Computed values

Q: What does PET-OMat-S (machine-learned potential) give for T2-Al2MgC2 (P-3m1) (-1% uniaxial strain along [11-20])?
A: The E_strain is 0.753 meV/atom and the uniaxial tensile stress (negative in compression) is -2.232 GPa.